DFT results

Task: estimate the r²SCAN+D3(BJ)-ATM+SOC result for neutral antisite Ga on the La sublattice in La4AgGa (P4/mcc, tetragonal) (24-atom supercell, elemental reference states).
Answer: E_form -0.19 eV

Q: What does GGA-PBEsol give for La substituting for Sc (site 1 of 2) in Sc3Te4 (Cmmm) (1 in 12)?
A: The mean density of states in a window of roughly ±0.4 eV centred on EF is 0.378 states/eV per atom.

Task: estimate the r²SCANh result for substitutional Mg on the Be site in BeSiP2 (I-42d, tetragonal) (1 in every 16 substituted).
Answer: calculated width of the largest electronic gap close to EF 1.964 eV and calculated occupied-unoccupied gap 1.964 eV

Q: What does r²SCAN give for ScVO3 (R-3)?
A: The formation energy from the elements is -3.21 eV atom⁻¹.

Task: estimate the HSE result for Ag substituting for Rh in YRhBi2 (C2/m) (1 in 8) (remark: doubtful: the cells may differ in a second way, such as a distortion that only some of them made, so their differences needn't come from the stated change).
Answer: mean density of states in a window of roughly ±0.4 eV centred on EF 0.397 states/eV per atom

Task: estimate the rVV10 result for a sheet of SnPt2S2Se4 (C2/m) (2 layers).
Answer: E_vac − E_VBM 5.67 eV

Q: What does r²SCAN+SOC give for neutral antisite In on the Ca sublattice in Ca2Au3InAl4 (P-4m2, tetragonal) (30-site supercell)?
A: The mean density of states in a window of roughly ±0.4 eV centred on EF is 0.389 states/eV per atom.

Task: estimate the MACE-MPA-0 (machine-learned potential) result for Ti2WNi (P4/mmm, tetragonal).
Answer: shear modulus (VRH average) 48.86 GPa, E_VRH 132.4 GPa, single-crystal elastic constant C11 221.4 GPa, single-crystal elastic constant C12 129.8 GPa, single-crystal elastic constant C13 109.2 GPa and single-crystal elastic constant C33 232.6 GPa

Q: What does CHGNet 0.3.0 (machine-learned potential) give for Ni7AgB4 (Imma, orthorhombic) (pair arrangement: intermediate)?
A: The energy change ΔE on forming the pair from isolated defects is 0.064 eV.

Task: estimate the r²SCAN result for Cs2PoAt6(111) surface (Fm-3m, cubic) (film thickness 6.9 Å).
Answer: specific surface energy 0.07 J/m^2

Task: estimate the BEEF-vdW result for a neutral Ir vacancy (site 2 of 3) in Sc6Ir5Pt (Cmmm) (36-atom cell, from the pure elements) (remark: doubtful: it includes the strain energy of another functional's geometry).
Answer: E_form 2.01 eV

Q: What does MACE-MPA-0 (machine-learned potential) give for substitutional Fe on the Ru site in CaMgRuH6 (F-43m, cubic) (1 in every 4 substituted)?
A: The ΔE_sub is 0.63 eV.

Q: What does r²SCAN give for TaNbN2 (P3m1, trigonal)?
A: The a is 2.960 Å and the lattice parameter c is 22.41 Å.

Task: estimate the HSEsol result for GaAl2N3(100) surface (C2/m, monoclinic) (film thickness 6.2 Å).
Answer: CBM depth below vacuum 2.56 eV

Q: What does r²SCAN give for substitutional Se on the Sb site in K3Ag3Sb2 (R-3m, rhombohedral) (1 in every 8 substituted)?
A: The a is 6.132 Å, the lattice parameter c is 22.63 Å, the average distance from the impurity site to the 3 nearest atoms is 2.637 Å and the atomic volume change ΔΩ/Ω0 is -1.221 %.

Q: What does HSE give for YCu2Zn (Pnma, orthorhombic)?
A: The mean density of states in a window of roughly ±0.4 eV centred on EF is 0.423 states/eV per atom.

Task: estimate the HSE result for the (100) surface of Ta4AlSi (I422) (12.4 Å film).
Answer: calculated band gap 0.00 eV

Q: What does PET-OMat-S (machine-learned potential) give for CaZn2GaSi (I-4m2, tetragonal)?
A: The shear modulus (VRH average) is 15.19 GPa, the E_VRH is 41.75 GPa, the single-crystal elastic constant C11 is 73.06 GPa, the single-crystal elastic constant C12 is 35.36 GPa, the single-crystal elastic constant C13 is 46.52 GPa and the single-crystal elastic constant C33 is 111.8 GPa.

Q: What does r²SCAN+rVV10+SOC give for the (110) surface of Zr5Zn (P4/mmm) (4.5 Å film)?
A: The work function Φ is 4.08 eV.

Q: What does GGA-PBEsol give for substitutional P on the Sn site (next to 2 Ge, 1 Si and 1 Sn) in Sn3Ge3Si2 (Pm, monoclinic) (1 in every 12 substituted)?
A: The ΔE_sub is -0.03 eV.

Q: What does r²SCAN0 give for double perovskite Ba2CoReO6 (remark: not the ground state)?
A: The calculated width of the largest electronic gap close to EF is 0.822 eV, the calculated occupied-unoccupied gap is 0.822 eV and the maximum atom-resolved spin moment is 2.365 μB.

Q: What does r²SCAN+D3(BJ) give for MgCu2GeSe4(100) surface (I-42m, tetragonal) (film thickness 8.6 Å)?
A: The CBM depth below vacuum is 4.51 eV.

Q: What does HSE give for GdCoC2 (Cc, monoclinic)?
A: The maximum atom-resolved spin moment is 7.055 μB.

Q: What does r²SCAN give for Sc2RhGeSi (C2/m, monoclinic)?
A: The volume per atom is 17.4 Å^3/atom.